Calculated properties

crystal, system, theory, remark, a_iso(¹¹⁵In) [MHz], ¹¹⁵In HFCC (smallest-magnitude principal component) [MHz], middle eigenvalue of the In-115 hyperfine matrix (ordered by magnitude) [MHz], largest-magnitude principal value of the ¹¹⁵In hyperfine tensor [MHz]
amorphous indium gallium zinc oxide with an atomic ratio of In:Ga:Zn = 1:4:1, "In atom (neighbours O at 2.09, 2.09, 2.12, 2.21 and 2.30 Å; nearest metal Ga at 3.11 Å; 4.92 Å from the defect) at an O vacancy (charge +1; the missing O was bonded to 3 Ga and 1 Zn; nearest metals Ga at 1.7 Å, Ga at 2.0 Å, Ga at 2.4 Å, Zn at 2.6 Å and Ga at 3.6 Å)", r2SCAN, not checked against measurements; a learned potential made the glass; this method's Ga and In couplings were 30 to 70% too small in two measured radicals; the isotropic part lacks core polarization; this form is never the stable one in HSE06, 143, 141, 141, 148
amorphous ternary oxide containing indium and gallium in a mole ratio of 1 to 2, "In atom (neighbours O at 2.05, 2.12, 2.13, 2.13 and 2.32 Å; nearest metal In at 3.35 Å; 3.89 Å from the defect) at an O vacancy holding one H (charge 0; as H on metal; the missing O was bonded to 3 In and 1 Ga; nearest metals Ga at 1.8 Å, In at 2.2 Å, In at 2.4 Å, In at 2.8 Å and Ga at 3.0 Å)", r2SCAN, not checked against measurements; a learned potential made the glass; this method's Ga and In couplings were 30 to 70% too small in two measured radicals; the isotropic part lacks core polarization; this form is never the stable one in HSE06, 83.0, 80.9, 81.1, 87.1
amorphous InGaZnO4 of low density (5.24 g/cm³), "In atom (neighbours O at 2.03, 2.12, 2.17 and 2.32 Å; nearest metal Zn at 2.96 Å; 1.89 Å from the defect) with the most spin in its sphere at an O vacancy (charge +1; the missing O was bonded to 1 In and 3 Zn; nearest metals In at 1.9 Å, Zn at 2.3 Å, Zn at 2.3 Å, Zn at 2.5 Å and Ga at 3.8 Å)", r2SCAN, not checked against measurements; a learned potential made the glass; this method's Ga and In couplings were 30 to 70% too small in two measured radicals; the isotropic part lacks core polarization; this form is never the stable one in HSE06, 3125, 3052, 3056, 3266
amorphous indium gallium zinc oxide with an atomic ratio of In:Ga:Zn = 4:2:3, "In atom (neighbours O at 2.06, 2.13, 2.20, 2.26 and 2.33 Å; nearest metal Zn at 3.05 Å; 2.18 Å from the defect) with the most spin in its sphere at an O vacancy (charge +1; the missing O was bonded to 4 In; nearest metals In at 2.2 Å, In at 2.3 Å, In at 2.4 Å, In at 2.5 Å and In at 3.2 Å)", r2SCAN, not checked against measurements; a learned potential made the glass; it may ionize in a larger cell; this method's Ga and In couplings were 30 to 70% too small in two measured radicals; the isotropic part lacks core polarization; this form is never the stable one in HSE06, 1246, 1222, 1223, 1292
amorphous In-Ga oxide (In:Ga = 2:1), "In atom (neighbours O at 2.07, 2.10 and 2.14 Å; nearest metal Ga at 2.98 Å; 2.22 Å from the defect) with the most spin in its sphere at an O vacancy holding one H (charge 0; as H on metal; the missing O was bonded to 2 In and 2 Ga; nearest metals Ga at 1.9 Å, Ga at 2.1 Å, In at 2.2 Å, In at 2.6 Å and Ga at 3.4 Å)", r2SCAN, not checked against measurements; a learned potential made the glass; it may ionize in a larger cell; this method's Ga and In couplings were 30 to 70% too small in two measured radicals; the isotropic part lacks core polarization; this form is never the stable one in HSE06, 4475, 4393, 4396, 4636
amorphous ternary oxide containing indium and zinc in a mole ratio of 2 to 1, "In atom (neighbours O at 2.05, 2.13, 2.14 and 2.17 Å; H at 1.85 and 2.41 Å; nearest metal Zn at 3.17 Å; 1.85 Å from the defect) at an O vacancy holding two H (charge +1; as two H on metals; the missing O was bonded to 3 In and 1 Zn; nearest metals In at 2.2 Å, In at 2.2 Å, In at 2.5 Å, Zn at 2.6 Å and In at 3.3 Å)", r2SCAN, a learned potential made the glass; the structure isn't a minimum in HSE06; this method's Ga and In couplings were 30 to 70% too small in two measured radicals; the isotropic part lacks core polarization; this form is never the stable one in HSE06, -104, -100, -105, -107
amorphous indium gallium zinc oxide with an atomic ratio of In:Ga:Zn = 3:1:2, "In atom (neighbours O at 2.11, 2.12, 2.16, 2.19, 2.21 and 2.24 Å; nearest metal In at 3.13 Å; 4.6 Å from the defect) at an O vacancy (charge +1; the missing O was bonded to 2 In and 1 Ga; nearest metals Ga at 1.7 Å, In at 2.2 Å, In at 2.4 Å, Ga at 3.2 Å and Zn at 3.4 Å)", r2SCAN, not checked against measurements; a learned potential made the glass; it may ionize in a larger cell; this method's Ga and In couplings were 30 to 70% too small in two measured radicals; the isotropic part lacks core polarization; this form is never the stable one in HSE06, 74.2, 70.0, 70.6, 82.1
amorphous In-Ga-Zn oxide (In:Ga:Zn = 2:1:2), "In atom (neighbours O at 2.07, 2.11, 2.21, 2.27, 2.35 and 2.58 Å; nearest metal Zn at 3.04 Å; 5.05 Å from the defect) at an O vacancy holding one H (charge 0; as H on metal; the missing O was bonded to 1 In, 1 Ga and 1 Zn; nearest metals Ga at 1.8 Å, Zn at 1.9 Å, In at 2.7 Å, Zn at 3.0 Å and Zn at 3.3 Å)", HSE06 on r²SCAN geometries, not checked against measurements; a learned potential made the glass; it may ionize in a larger cell; this method's Ga and In couplings were 30 to 70% too small in two measured radicals; the isotropic part lacks core polarization; this form is never the stable one in HSE06, 84.0, 81.0, 81.0, 89.0